Computed values

We ran PBEsol on orthorhombic CaAuAgSiGe (space group C222_1) and found that its density of states N(E) averaged over approximately EF ± 0.4 eV is 0.295 states/eV per atom, its Γ-point frequency of the computational cell's topmost phonon branch is 373.7 cm-1 and its alloy formation enthalpy from the I-4m2 parent compounds CaAuAgGe2 and CaAuAgSi2 is -0.085 meV atom⁻¹. We ran HSE06 on tetragonal Pt4Ni (space group I4/m) and found that its density of states N(E) averaged over approximately EF ± 0.4 eV is 0.634 states/eV per atom, its degree of spin polarisation around EF is -35.10 % and its maximum local spin moment is 1.047 Bohr magnetons. When Rh2In3Sn (space group Fmm2) is calculated with r2SCAN, the density of states N(E) averaged over approximately EF ± 0.4 eV is 0.433 states/eV per atom, the G_Hill is 39.38 GPa, the Young's modulus (Voigt–Reuss–Hill average) is 104.7 GPa, the Γ-point frequency of the computational cell's topmost phonon branch is 221.1 cm-1, the ν_VRH is 0.329 and the longitudinal sound velocity vl (polycrystalline) is 4.069 km/s. We ran r2SCAN on tetragonal ordered Eu5Mg0.5Cd0.5 (space group I4/mmm) and found that its density of states N(E) averaged over approximately EF ± 0.4 eV is 2.429 states/eV per atom, its degree of spin polarisation around EF is 65.13 %, its G_Hill is 11.13 GPa, its Young's modulus (Voigt–Reuss–Hill average) is 26.94 GPa, its elastic stiffness c11 is 28.82 GPa and its elastic stiffness c12 is 8.40 GPa. When cubic RuNi3Si8 (space group Pm-3m) (ε_biax = +0.8% in the (001) plane) is calculated with PBEsol, the density of states N(E) averaged over approximately EF ± 0.4 eV is 0.244 states/eV per atom and the ⟨σ∥⟩ (tension positive) is 1.110 GPa. When ZrW2N3 (space group R32) is calculated with HSE06, the density of states N(E) averaged over approximately EF ± 0.4 eV is 0.311 states/eV per atom. We ran PBEsol on monoclinic W4NbMo3 (space group Cm) and found that its density of states N(E) averaged over approximately EF ± 0.4 eV is 0.492 states/eV per atom, its G_Hill is 134.0 GPa, its Young's modulus (Voigt–Reuss–Hill average) is 348.3 GPa, its Γ-point frequency of the computational cell's topmost phonon branch is 278.5 cm-1, its alloy formation enthalpy from the P21/m parent compounds WMo and WNb is -29.07 meV atom⁻¹ and its ν_VRH is 0.299. When tetragonal Ir2AgAuSn8 (space group I4/mmm) is calculated with HSE06, the density of states N(E) averaged over approximately EF ± 0.4 eV is 0.359 states/eV per atom, the Γ-point frequency of the computational cell's topmost phonon branch is 171.4 cm-1 and the alloy formation enthalpy from the P4/mmm parent compounds IrAuSn4 and IrAgSn4 is 0.794 meV atom⁻¹. We ran LDA on monoclinic Ti6AlIn2N3 (space group C2/m) and found that its density of states N(E) averaged over approximately EF ± 0.4 eV is 0.540 states/eV per atom. When orthorhombic Fe2Pd4CuPt (space group Cmmm) is calculated with HSE06, the density of states N(E) averaged over approximately EF ± 0.4 eV is 0.354 states/eV per atom, the degree of spin polarisation around EF is -30.05 %, the Γ-point frequency of the computational cell's topmost phonon branch is 236.6 cm-1, the maximum local spin moment is 3.811 Bohr magnetons and the alloy formation enthalpy from the I4/mmm parent compounds FePd2Cu and FePd2Pt is 1.690 meV atom⁻¹. When antiperovskite La3AlN is calculated with LDA, the density of states N(E) averaged over approximately EF ± 0.4 eV is 0.594 states/eV per atom. We ran r2SCAN on tetragonal Zr8CuRuRh2 (space group I4/mmm) and found that its density of states N(E) averaged over approximately EF ± 0.4 eV is 0.737 states/eV per atom, its Γ-point frequency of the computational cell's topmost phonon branch is 231.5 cm-1 and its alloy formation enthalpy from the P4/mmm parent compounds Zr4RuRh and Zr4CuRh is 1.029 meV atom⁻¹.